We ran HSE06 hybrid DFT on a W_Ru center in Al3Ru2 (I4/mmm) (1 in 10) and found that its energy of substitution is 2.79 eV.
When a Ni_As center in BaSbAs (P3m1) (1 in 9) is calculated with PET-OMat-S (machine-learned potential), the energy of substitution is -0.04 eV.
When a Mo_Hf center in Hf2S (P-3m1) (1 in 18) is calculated with r2SCAN meta-GGA, the energy of substitution is 2.33 eV.
We ran OFR2 on a Bi_Hf center (next to 2 S, 1 Se and 3 Te) in Hf3S2SeTe3 (Cm) (1 in 9) (remark: doubtful: it includes the strain energy of another functional's geometry) and found that its energy of substitution is 3.30 eV.
When a Pb_Sb center (site 1 of 3) in Zn3AgBa2Sb4 (C222) (1 in 12) is calculated with DFT (PBEsol), the energy of substitution is 0.38 eV.
When a Ca_La center (8-fold site) in monoclinic La2SiO5 (1 in 8) is calculated with BLYP (remark: doubtful: it includes the strain energy of another functional's geometry), the energy of substitution is 3.68 eV.
When a Pt_Ru center in Ru4BaSb12 (Im-3) (1 in 8) is calculated with optPBE-vdW (remark: doubtful: it includes the strain energy of another functional's geometry), the energy of substitution is -1.36 eV.
When an In_Pb center (site 2 of 3) in Pb4Se3Te (Imm2) (1 in 16) is calculated with r2SCAN meta-GGA (remark: doubtful: this method may have relaxed the cell to another structure than the given one), the energy of substitution is 0.47 eV.
We ran HSE06 hybrid DFT on a Ta_Nb center (16-fold site) in Nb (P63/mmc) (1 in 36) and found that its energy of substitution is -0.08 eV.
We ran r2SCAN+D3(BJ) on a Ga_Be center in ZnBe3Te4 (P-43m) (1 in 12) and found that its energy of substitution is 1.38 eV.
When a Hg_Al center (site 2 of 2) in Al3GaN4 (P-4m2) (1 in 24) is calculated with TM (remark: doubtful: it includes the strain energy of another functional's geometry), the energy of substitution is 6.95 eV.
We ran DFT (PBEsol) on As substituting for Sb in CuSbSe (P213) (1 in 8) and found that its energy of substitution is 0.15 eV.
We ran HSE06 hybrid DFT on a Sn_Ga center (4-fold site) in Ga3AgAu4Sr2 (C222) (1 in 9) (remark: doubtful: it includes the strain energy of another functional's geometry) and found that its energy of substitution is -0.25 eV.
When Sb substituting for Hg in Mg2HgS3 (Fdd2) (1 in 4) is calculated with MACE-MPA-0 (machine-learned potential), the energy of substitution is 1.04 eV.
When a Sn_P center (site 3 of 4) in AlGa2P2As (P3m1) (1 in 12) is calculated with r2SCAN meta-GGA, the energy of substitution is 2.28 eV.
When a Sc_Ti center in RhTiAs (Pnma) (1 in 8) is calculated with r2SCAN meta-GGA, the energy of substitution is -0.68 eV.
When N substituting for C (next to 4 Si) in GeSi2C2Sn (Pmm2) (1 in 8) is calculated with PET-MAD-S 1.6 (machine-learned potential), the energy of substitution is -0.42 eV.
We ran vdW-DF-cx on a Bi_Te center in Hf3S3Se2Te (P3m1) (1 in 4) (remark: doubtful: it includes the strain energy of another functional's geometry) and found that its energy of substitution is 1.30 eV.
When a Nb_V center in MoV (Pm-3m) (1 in 16) is calculated with HSE06 hybrid DFT, the energy of substitution is 0.30 eV.
When Hf substituting for Y in a sheet of YI3 (1 in 8) is calculated with vdW-DF-cx (remark: doubtful: it includes the strain energy of another functional's geometry), the energy of substitution is 3.10 eV.
We ran SCAN on a Ga_Sn center in SnCdS2 (P4/mmm) (1 in 8) (remark: doubtful: it includes the strain energy of another functional's geometry) and found that its energy of substitution is 0.00 eV.
When a Ta_Ti center in In3Rh2Ti3 (P-62m) (1 in 9) is calculated with mBEEF (remark: doubtful: it includes the strain energy of another functional's geometry), the energy of substitution is 1.12 eV.
When a Sc_Ti center in Ir7Ti4Si6 (Im-3m) (1 in 8) is calculated with r2SCAN+D3(BJ)-ATM, the energy of substitution is -1.24 eV.
When a Mg_Ir center in D019 Ir3W (1 in 18) is calculated with r2SCAN+D3(BJ)-ATM, the energy of substitution is 0.78 eV.
We ran PET-OMat-S (machine-learned potential) on a Se_Ag center in orthorhombic AgCNS (Pnnm) (1 in 8) and found that its energy of substitution is 1.44 eV.
We ran SevenNet-l3i5+D3(BJ) (machine-learned potential) on a Cu_Zn center (site 3 of 3) in Zn3MgO4 (Cc) (1 in 12) and found that its energy of substitution is 2.69 eV.
When a Tl_Ga center in GaZnMg6 (I4/mmm) (1 in 5) is calculated with SevenNet-0 (machine-learned potential), the energy of substitution is 0.47 eV.
When a Fe_Ir center in Pt2Ir (P-3m1) (1 in 9) is calculated with r2SCAN meta-GGA, the energy of substitution is -1.07 eV.
We ran HSE06 hybrid DFT on O substituting for C (next to 6 Zr) in ZrTaCSn (P-3m1) (1 in 8) and found that its energy of substitution is -2.37 eV.
When a Cs_Fr center in Cu3Na2FrP2 (R-3m) (1 in 4) is calculated with HSE06 hybrid DFT (remark: doubtful: it includes the strain energy of another functional's geometry), the energy of substitution is -0.17 eV.
We ran r2SCAN meta-GGA on a Pb_Bi center (site 1 of 2) in SiBi4Te7 (P-3m1) (1 in 16) (remark: doubtful: it includes the strain energy of another functional's geometry) and found that its energy of substitution is -0.03 eV.
When a Br_Ge center (4-fold site) in Al6Ge5 (R-3c) (1 in 20) is calculated with DFT (PBEsol), the energy of substitution is 0.88 eV.